| crystal | symmetry | functional | result |
|---|---|---|---|
| BaCu(CO3)2 | P-1, No. 2 | r2SCAN | mh at 5° to [100] 1.6 m₀; mh* (13° from c*) 6.1 m₀; hole effective mass mh* at 3° from the b* axis 20 m₀ |
| ThP2 | Pnma, No. 62 | r2SCAN | bulk modulus 103 GPa |
| Sc3Sb2P | Fddd, No. 70 | r2SCAN | Sc–P nearest-neighbor distance 2.71 Å; Sc–Sb nearest-neighbor distance 2.86 Å |
| LaGaSb2 | C222_1, No. 20 | r²SCAN+rVV10 | CIE L* 75; CIELAB red-green coordinate a* 0.00; CIELAB b* -1; chroma C* 1 |
| Ba3Cu4P4 | P-3m1 | r2SCAN | N_5d(EF) of Ba in states/(eV·Ba atom) 0.25; N_3d(EF) of Cu in states/(eV·Cu atom) 0.30; N_3p(EF) of P in states/(eV·P atom) 0.66 |
| YSc3 | P6_3/mmc, No. 194 | r2SCAN | single-crystal elastic constant C11 96.8 GPa; single-crystal elastic constant C12 38.9 GPa; single-crystal elastic constant C13 21.6 GPa; single-crystal elastic constant C33 106 GPa; single-crystal elastic constant C44 31.9 GPa |
| Ta3Mn8Ga | P3m1, No. 156 | r2SCAN | g(EF) 0.58 per eV per atom |
| Sr2MgIrGa2 | Ibam, No. 72 | r2SCAN | bare plasma frequency ωpl 2.52 eV; root-mean-square Fermi velocity 3.35 ×10⁵ m/s; bulk resistivity × electron mean free path 28.2 ×10⁻¹⁶ Ω m²; plasma frequency along the direction where it is lowest 2.34 eV; plasma frequency along the direction where it is highest 2.74 eV; figure of merit ρλ along the optimal transport axis 24.3 ×10⁻¹⁶ Ω m² |